Calculated properties

formula; symmetry; system; theory; remark; result
orthorhombic antipolar HfO₂ (space group No. 61, Pbca) containing scandium on 6.25% of its cation sites and charge-balancing oxygen vacancies on 1.56% of its O sites; -; -3% biaxial strain relative to the polar phase's (111) plane, lowest-energy orientation for this phase, one Hf₃₀Sc₂O₆₃ SQS cell; PBEsol; not checked against measurements; "shortest pseudocubic lattice parameter 4.946 Å; intermediate-length cell edge in the pseudocubic setting 5.008 Å; longest pseudocubic lattice parameter 5.160 Å"
aqueous Sc(OH)F(H₂O)-NHSc(OH)₂(H₂O) + HF reaction (Sc–N cleavage, ScN cluster model); -; 3 additional explicit water molecules, 1 M etchant, pathway in which the metal first binds the incoming group; PBE0-D3(BJ)/SMD//B3LYP-D4; "this method missed its lab check; the metal has fewer neighbors than in many solids, so may react far more easily than its film; the metal may hold too few waters; ωB97M-V's barriers on metals are below measured ones; forms with a further bridge, which can be much lower, were left out"; "activation free energy at 25 °C (largest rise from the reactants or any earlier minimum) 44.3 kJ mol⁻¹; log10 of the per-bond transition state theory rate in s⁻¹ at 25 °C in 1 M etchant 5.0"
8-formula-unit CaTiO₃ perovskite supercell with 2 Nd substituted for Ca and 2 Al for Ti; -; one SQS, stress-free, space group Pm, pseudocubic axes a ≤ b ≤ c, single domain at 0 K and fixed strain; LDA; "the same calculation in r2SCAN+rVV10 missed its lab check; the perovskite cell's tilts and polarity may come from its cation order; functionals disagree over twofold along one direction; the cell is polar, so this may be a frozen ferroelectric's response; r2SCAN+rVV10 overestimates undoped CaTiO3's permittivity"; "avg. static dielectric constant κ 77.6; static dielectric constant along a 101; static dielectric constant along b 52.4; static dielectric constant along c 79.2"
HCOOH* → HCOO* + H* on Ru(0001) precovered with 9.8 O/nm²; -; periodic surface cell of 1.02 square nanometres; harmonic transition-state theory on optB88-vdW//rev-vdW-DF2; "the same calculation in rev-vdW-DF2 missed its lab check on clean surfaces' barriers; any barrier to entering the layer is left out"; log10 of the reactive uptake coefficient at 300 °C, excluding site blocking by the layer -1.6
reaction intermediate of Mo(C₆H₆)(CO)₂ + CH₄ → MoH(C₆H₆)(CH₃)(CO)₂ (oxidative addition, gas phase); -; off-path singlet with both the original and the newly formed bonds; r2SCAN-D4//ωB97X-D3(BJ); not checked against measurements; enthalpy relative to the separated reactants at 298 K -43.7 kJ mol⁻¹
cubic Y₂O₃; Ia-3; V_O-Ge_Y, charge -2, spin 1/2, on the Y site with 6 O at a mean 2.28 Å, about C1 symmetry, nucleus: O with 4 Y at 2.19 to 2.32 Å, 3.43 Å from the atom with the most spin; HSE06; -; "isotropic hyperfine parameter a for ¹⁷O -10.1 MHz; ¹⁷O anisotropic HFCC A_aniso (A∥ = A_iso + 2A_aniso) -2.44 MHz; nuclear quadrupole coupling constant of ¹⁷O -0.86 MHz; EFG asymmetry parameter η 0.63; Voronoi spin population of the atom 0.033 electrons; local s-channel spin population (PAW-sphere projection) 0.001 electrons"
anatase-phase TiO₂ in which 1 Sc and 1 Sb replace Ti atoms in a cell of 16 formula units; -; most favorable arrangement found, cell and ions relaxed, space group Pm, axes referred to ideal anatase, a ≤ b; PBEsol; not checked against measurements; "lattice parameter a 3.789 Å; cell length b 3.793 Å; length of lattice vector c 9.658 Å; volume per formula unit 34.70 Å³"
amorphous In-Ga-Zn-O (In:Ga:Zn = 1:3:2); -; "Ga atom (bonded to 4 O; 3.69 Å from the defect) at interstitial H (charge -1; as H on metal; nearest metals Ga at 1.6 Å, Zn at 1.8 Å, Ga at 3.1 Å, In at 3.2 Å and Ga at 3.3 Å)"; r2SCAN; "such values missed their lab check; a learned potential made the glass; usually not the lowest form at this charge"; "⁷¹Ga quadrupolar coupling constant C_Q 14.5 MHz; EFG asymmetry parameter η 0.77"